1. beta-Si3N4 (P63/m), started as P63/m: SCAN (remark: doubtful: it includes the strain energy of another functional's geometry) relative energy E_rel (reference: P31c structure) -3.28 meV atom⁻¹